Computed values

Calculations on MnFeNiSn (F4̄3m, No. 216) with r2SCAN meta-GGA yield a mean Bader charge (Mn) of 0.53 e, a mean Bader charge (Fe) of -0.15 e, a mean Bader charge (Ni) of -0.48 e and a mean Bader charge (Sn) of 0.10 e.
With r2SCAN meta-GGA, we obtain for Li2AuSn (F-43m) a unscreened plasma energy of free electrons of 6.81 eV, a lowest plasmon of 2.27 eV, a width of clear window above plasmon of 0.18 eV, a plasmonic quality −ε1/ε2 at 633 nm of 2.8, a sunlight absorbed by an opaque piece of 31 % and a daylight through a 10 nm film of 83 %.
With r2SCAN+rVV10, we obtain for TaI₂Cl₂ (Immm, No. 71) a mean Bader charge (Ta) of 1.87 e, a mean Bader charge (I) of -0.35 e and a mean Bader charge (Cl) of -0.58 e.
With r2SCAN meta-GGA, we obtain for VWN (P4/nmm, No. 129) a field gradient Vzz (V) of -2.22 ×10²¹ V/m², a field gradient's asymmetry (V) of 0.00, a quadrupole coupling size (V) of 2.79 MHz, a highest NQR line (V) of 0.597 MHz, a field gradient Vzz (N) of -0.17 ×10²¹ V/m² and a field gradient's asymmetry (N) of 0.00.
Calculations on MgIr3In2 (P4/mmm) with r2SCAN meta-GGA yield a states at the Fermi level of 0.20 per eV per atom.
With r2SCAN meta-GGA, we obtain for MgNiIrIn (F4̄3m, No. 216) a states at the Fermi level of 0.36 per eV per atom.
With r2SCAN meta-GGA, we obtain for LaCoZn₂ (R3m, No. 160) a plasma frequency of 1.87 eV, a rms Fermi velocity of 2.08 ×10⁵ m/s, a resistivity times mean free path of 31.6 ×10⁻¹⁶ Ω m², a lowest plasma frequency of 1.86 eV, a highest plasma frequency of 1.90 eV and a resistivity times mean free path along best axis of 30.6 ×10⁻¹⁶ Ω m².
With r2SCAN meta-GGA, we obtain for SrLa₂SnO₆ (R3, No. 146) a mean electron mass of 0.59 m_e.
With r2SCAN meta-GGA, we obtain for Pt2NiSn (P4/mmm) a mean Bader basin volume (Pt) of 17.9 Å³, a mean Bader basin volume (Ni) of 11.2 Å³ and a mean Bader basin volume (Sn) of 13.9 Å³.
With r2SCAN+rVV10, we obtain for Sr2PoBr2 (P-3m1) an energy of formation of -2.1 eV/atom.
Calculations on NaMn₂CrCl₈ (P2/m, No. 10) with r2SCAN+U shifted to the HSE06 gap yield a calculated onset above band gap of 0.38 eV, an onset of direct absorption at 10 per μm of 3.06 eV, a direct absorption at 589 nm of 0.00 per μm and an efficiency of an ideal solar cell 0.5 μm thick by direct absorption of 7.7 %.
Calculations on Pt3V2S8 (Pbam) with r2SCAN meta-GGA yield a field gradient Vzz (V) of -3.98 ×10²¹ V/m², a field gradient's asymmetry (V) of 0.92, a quadrupole coupling size (V) of 5.00 MHz and a highest NQR line (V) of 0.974 MHz.
Calculations on skutterudite CeFe₄As₁₂ with r2SCAN meta-GGA yield a calculated whole band gap of the insulating spin of 0.78 eV.
With r2SCAN+rVV10, we obtain for Sr2Sb3 (P21/c) an electrons per atom (filled shells, Sb 5s) of 1.8, a band centre from the valence band top (filled shells, Sb 5s) of -8.98 eV, an electrons per atom (filled shells, Sb 5p) of 4.0 and a band centre from the valence band top (filled shells, Sb 5p) of -2.23 eV.
With r2SCAN+U+rVV10, we obtain for KAg₂CrCl₆ (R3, No. 146) an electrons per atom (filled shells, Cl 3p) of 5.5 and a band centre from the valence band top (filled shells, Cl 3p) of -2.89 eV.
Calculations on AgScZrS₄ (Imma, No. 74) with r2SCAN meta-GGA yield a shear modulus of 25.5 GPa, a Young's modulus of 68.8 GPa, a Poisson ratio of 0.35, a density of 4.00 g/cm³, a hydrostatic bulk modulus of 75.0 GPa and a universal anisotropy index of 0.66.
With HSE06 hybrid DFT, we obtain for Li6Fe2O7 (P-1) a sizes of the largest moments within atomic spheres (Fe) of 3.17 μB.
Calculations on Er₂Te₄O₁₁ (C2/c, No. 15) with r2SCAN meta-GGA yield a mean Bader charge (Er) of 2.29 e, a mean Bader charge (Te) of 2.36 e and a mean Bader charge (O) of -1.28 e.
With r2SCAN meta-GGA, we obtain for hafnium tin carbide MAX phase (P6₃/mmc, No. 194) a plasma frequency of 5.20 eV, a rms Fermi velocity of 6.91 ×10⁵ m/s, a resistivity times mean free path of 14.0 ×10⁻¹⁶ Ω m², a lowest plasma frequency of 3.62 eV, a highest plasma frequency of 5.83 eV and a resistivity times mean free path along best axis of 11.8 ×10⁻¹⁶ Ω m².
Calculations on Na₂ZnCoF₇ (Imma, No. 74) with r2SCAN+U yield a volume of 12 Å³/atom.
Calculations on AlCrSnO₆ (P4₂nm, No. 102) with r2SCAN+U yield a log moment slope with log volume of 3.13 and a hydrostatic bulk modulus of 222 GPa.
Calculations on Sn2GeAsP2 (Fmm2) with r2SCAN meta-GGA yield a reflectance (450 nm) of 63 %, a reflectance (550 nm) of 53 %, a reflectance (633 nm) of 51 % and a reflectance (650 nm) of 51 %.
Calculations on FeRh₄Al₅ (P4/mmm, No. 123) with r2SCAN meta-GGA yield a nearest neighbours (Fe–Al) of 2.47 Å and a nearest neighbours (Rh–Al) of 2.55 Å.
Calculations on SrCa2MoN4 (Pbca) with r2SCAN meta-GGA yield a nearest neighbours (Mo–N) of 1.85 Å, a nearest neighbours (Ca–N) of 2.36 Å and a nearest neighbours (Sr–N) of 2.57 Å.